Simulation summary

formula  system  method  result
the second transition state in the aqueous cleavage of the Ge-Si bond of Ge(SiH3)3-SiH3 (a cluster model of SiGe) by acid hydrolysis with H3O⁺  3 further explicit waters, etchant at 1 mol/L, dissociative path; at this point: Ge-O forms  B3LYP-D4/C-PCM  r(Ge–Si_leaving) 3.437 angstrom; modulus of the imaginary frequency ωi 109 cm-1; Ge···O distance for the bond being formed 2.625 angstrom; attack angle relative to the bond to the leaving group 59 °
transition state in the aqueous cleavage of the Ge-Si bond of GeH2(OH)-SiH3 (a cluster model of SiGe) by HF with H3O⁺  3 further explicit waters, etchant at 1 mol/L, its parts already together, direct path with no adduct; at this point: Ge-F forms, Ge-Si breaks and 3 H transfers  B3LYP-D4/C-PCM  r(Ge–Si_leaving) 3.061 angstrom; modulus of the imaginary frequency ωi 359 cm-1; Ge···F distance for the bond being formed 1.850 angstrom; attack angle relative to the bond to the leaving group 168 °
the second transition state in the aqueous oxidation of the Ge-Si bond of GeH2-Si on an edge of a ten-atom cage cut from silicon and capped with H, as on a (100) face, with Si elsewhere (a cluster model of SiGe) by H2O2  3 further explicit waters, etchant at 1 mol/L, multistep oxidation; at this point: Ge-O forms, Ge-Si breaks, O-O breaks and H transfer  B3LYP-D4/C-PCM  r(Ge–Si_leaving) 2.514 angstrom; modulus of the imaginary frequency ωi 450 cm-1; Ge···O distance for the bond being formed 2.554 angstrom; attack angle relative to the bond to the leaving group 41 °
first intermediate in the aqueous oxidation of the Ge-Si bond of Ge(OH)3-SiH3 (a cluster model of SiGe) by H2O2 with HF  3 further explicit waters, etchant at 1 mol/L, its parts already together, multistep oxidation; at this point: with the bond whole  B3LYP-D4/C-PCM  r(Ge–Si_leaving) 2.805 angstrom